Calculated properties

Compound & Space group & System & Functional & Largest displacement of a host atom [Å] \\
\hline
TaNbN & P31m & neutral N interstitial, 27-atom cell & r²SCAN & 0.130 \\
Ge1 N8 Si5 & Pm & neutral interstitial Li atom (Li_i), 28-atom cell & r²SCAN & 0.256 \\
face-centered cubic copper & - & neutral interstitial O atom (O_i), 27-atom cell & GGA-PBE & 0.166 \\
rutile-type silicon dioxide & - & neutral interstitial C atom (C_i), 24-atom cell & GGA-PBEsol & 0.792 \\
InAl2As3 & P3m1 & neutral In interstitial, 54-atom cell & GGA-PBEsol & 0.342 \\
Hg1 Te2 Zn1 & P3m1 & neutral interstitial O atom (O_i), 36-atom cell & GGA-PBE & 0.493 \\
Ba1 Ca1 O6 Ti2 & P4mm & neutral vacant Ti site (VTi) (5-fold site), 30-atom cell & GGA-PBE & 0.673 \\
tetragonal perovskite lead titanium oxide & - & neutral Ti interstitial (Ti_i), 30-atom cell & GGA-PBE & 0.932 \\
Ge1 Si5 W3 & Fmm2 & neutral interstitial O atom (O_i), 27-atom cell & r²SCAN & 0.276 \\
C4 Si3 Ta1 & P3m1 & neutral C interstitial (C_i), 32-atom cell & GGA-PBE & 0.361 \\
Al1 B1 P2 & P3m1 & neutral vacant P site (VP) (site 5 of 6), 48-atom cell & r²SCAN & 0.307 \\
Te6O11Br2 & Cmcm & neutral O interstitial, 38-atom cell & PBE+D3(BJ) & 0.156 \\
RbAsF6 (rubidium hexafluoroarsenate(V)) & R-3 & neutral interstitial O atom (O_i), 24-atom cell & r²SCAN & 0.913 \\
La2 O9 Si1 Ti2 & C2/m & neutral Si interstitial (Si_i), 28-atom cell & GGA-PBEsol & 0.843 \\
Be4 Cd1 S3 Se2 & R3m & neutral interstitial O atom (O_i), 40-atom cell & GGA-PBEsol & 0.432 \\
C1 Ge2 Si3 & P3m1 & neutral C interstitial (C_i), 24-atom cell & LDA & 0.742 \\
Ge2 Mg1 O6 Zn1 & R3 & neutral Zn interstitial (Zn_i), 40-atom cell & GGA-PBEsol & 0.376 \\
zincblende magnesia & - & neutral O interstitial (O_i), 32-atom cell & r²SCAN & 0.767 \\
Ge1 Sb2 Se2 Te2 & R3m & neutral interstitial Li atom (Li_i), 28-atom cell & rev-vdW-DF2 & 0.299 \\
Al1 B3 N4 & Pm & neutral interstitial H atom (H_i), 32-atom cell & rev-vdW-DF2 & 0.143 \\
As5 In6 P1 & P3m1 & neutral interstitial H atom (H_i), 36-atom cell & GGA-PBEsol & 0.475 \\
SnPbGe2Se4 & Pm & neutral Cu interstitial, 32-atom cell & rVV10 & 0.605 \\
Au2 Th1 & P6/mmm & neutral interstitial He atom (He_i), 36-atom cell & r²SCAN & 0.330 \\
Hf1 Mg4 N4 & P-43m & neutral Mg interstitial (Mg_i), 36-atom cell & GGA-PBEsol & 2.419 \\
fluorite-type cobalt disilicide & - & neutral Si interstitial (Si_i), 24-atom cell & GGA-PBE & 1.912 \\
ω-titanium & - & neutral Ti interstitial (Ti_i), 36-atom cell & GGA-PBEsol & 0.380 \\
Ge3 Se2 Sn1 Te2 & Pm & neutral interstitial O atom (O_i), 32-atom cell & rVV10 & 0.997 \\
S2 Sn1 Te2 Ti1 & P3m1 & neutral S interstitial (S_i), 24-atom cell & r2SCAN+D3(BJ) & 2.089 \\
HfSiC2 & P63mc & neutral H interstitial, under +0.8% of biaxial strain in the (0001) plane (on the ordered crystal's own axes), 32-atom cell & GGA-PBEsol & 0.837 \\
O8 Si1 Sn3 & R-3 & neutral interstitial H atom (H_i), 24-atom cell & GGA-PBEsol & 0.206 \\
Ti2TaWN2 & P4mm & neutral Ti vacancy (site 1 of 2), 24-atom cell & GGA-PBEsol & 0.189 \\
rutile vanadium(IV) oxide & - & neutral interstitial H atom (H_i), 24-atom cell & GGA-PBEsol & 0.223 \\